KNaAmNbO$_5$ (space group P4/nmm, #129) | r²SCAN shifted to the HSE06 gap | static refractive index n(0) 1.85 | ε$_{inf}$ 3.42 | n at 589 nm 1.88 | static electronic birefringence 0.023 | birefringence at 589 nm 0.029 | Abbe no. 43
C$_8$H$_{16}$Cu$_4$I$_4$S$_4$ (space group P4/n, #85) | r²SCAN+rVV10 | NN C–H separation 1.09 angstrom | NN C–S separation 1.82 angstrom | NN Cu–S separation 2.25 angstrom | NN Cu–I separation 2.58 angstrom
AlAm3O5 (space group I4/mcm) | r2SCAN meta-GGA | formation energy -3.06 eV atom⁻¹
Ba2NiPdN (space group P4/mmm) | r2SCAN meta-GGA | Ba 5d PDOS at E$_F$ (states/eV/Ba atom) 0.28 | Ni 3d PDOS at E$_F$ (states/eV/Ni atom) 0.55 | Pd 4d PDOS at E$_F$ (states/eV/Pd atom) 0.15 | N 2p PDOS at E$_F$ (states/eV/N atom) 0.32
YSc2Sb (space group Cmcm) | r²SCAN+rVV10 | logarithmic derivative of the magnetic moment with respect to volume 0.74 | bulk modulus −V(∂P/∂V) 70.9 GPa
Eu(TeO$_3$)I (space group P2$_1$/c, #14) | r²SCAN+rVV10 | local magnetic moment on Eu 6.08 Bohr magnetons | local magnetic moment on I -0.14 Bohr magnetons
CsLi7(P2O7)2 (space group P-1) | r2SCAN meta-GGA | EFG V$_{zz}$ (Cs) 8.45 ×10²¹ V/m² | cesium electric field gradient (EFG) asymmetry parameter 0.73 | modulus of the cesium nuclear quadrupole coupling e²Qq/h 0.701 MHz | highest nuclear quadrupole resonance frequency of cesium 0.142 MHz
CaEuSe$_2$ (space group R$\bar{3}$m, #166) | HSE06 hybrid DFT | calculated E$_{gap}$ 1.22 eV
CaScZn$_4$ (space group F$\bar{4}$3m, #216) | r2SCAN meta-GGA | formation energy -0.30 eV atom⁻¹
Nb$_5$ZnSb$_2$ (space group I4/mcm, #140) | r2SCAN meta-GGA | nearest-neighbour spacing d(Nb–Nb) 2.60 angstrom | nearest-neighbour spacing d(Zn–Zn) 2.60 angstrom | NN Nb–Zn separation 2.76 angstrom | NN Nb–Sb separation 2.80 angstrom
MnP$_3$O$_9$ (space group P$\bar{1}$, #2) | HSE06 hybrid DFT | calculated E$_g$ (direct) 3.37 eV
LiInSnCl4 (space group P21/m) | r²SCAN+rVV10 | energy above hull (E$_{hull}$) 86 meV/atom | E$_{coh}$ 3.21 eV atom⁻¹ | D$_{calc}$ 3.29 g/cm3 | energy of formation including the spin-orbit interaction -1.350 eV atom⁻¹